Calculated properties

SrAu<sub>2</sub>Sn<sub>2</sub> (space group P2<sub>1</sub>/m), (010) slab, 4.6 Å film by HSEsol (remark: doubtful: it includes the strain energy of another functional's geometry) -> surface formation energy 0.69 J m-2
MnCo2Ge (space group Fm-3m), Li substituting for Ge, 1 in 8 by DFT (r2SCAN) -> DOS within ~0.4 eV of E<sub>F</sub> 0.480 states/eV per atom, spin polarization near the Fermi level 42.56 %, net μ<sub>spin</sub> per cell 37.6 Bohr magnetons, highest spin magnetic moment among all atomic sites 3.149 Bohr magnetons
SrRh<sub>2</sub>SiGe (space group P4/nmm), (110) slab, 6.3 Å film by PET-OMat-S (machine-learned potential) -> surface formation energy 0.98 J m-2
Pd<sub>3</sub>B (space group Pnma) by r2SCAN+SOC -> DOS within ~0.4 eV of E<sub>F</sub> 0.356 states/eV per atom
Cu2CdSiS4 (space group I-42m), (100) surface, 8.1 Å film by DFT (PBEsol) -> electron affinity (EA) 5.18 eV
antiperovskite Co<sub>4</sub>N, Fe at the Co position (12-fold site), 1 in 32 by DFT (r2SCAN) -> substitution energy -0.62 eV
InSb3SeTe5 (space group R3m), neutral Se-on-Sb antisite (site 3 of 3), 40-atom cell by mBEEF (remark: doubtful) -> DOS within ~0.4 eV of E<sub>F</sub> 0.197 states/eV per atom
CsKAgSb (space group Ama2), (110) surface, 12.8 Å film by HISS (remark: doubtful: the gap is so narrow that the bands may be crossed or inverted) -> computed lowest direct bandgap 0.158 eV
Mn<sub>2</sub>IrSi (space group F-43m), (110) slab, 8.1 Å film by PBEsol+DMFT -> highest long-lived on-site d-electron moment in the paramagnetic (PM) phase 3.630 Bohr magnetons, maximum equal-time d-shell moment 3.776 Bohr magnetons
W<sub>3</sub>MoSe<sub>5</sub>Te<sub>3</sub> (space group P1), neutral antisite Se on the Te sublattice (next to 3 W), 24-atom cell, from the pure elements by rVV10 (remark: doubtful: it relaxed to a cell whose proportions differ from the given one's by over 8%) -> E<sub>form</sub> -0.73 eV
Ta<sub>3</sub>W<sub>2</sub>Mo (space group Cmmm) by hybrid DFT (HSE06) -> B<sub>0</sub> 259 GPa
VTe<sub>2</sub> (space group R3m), 2D sheet, 2 layers by r2SCAN+D3(BJ) -> highest spin magnetic moment among all atomic sites 1.235 Bohr magnetons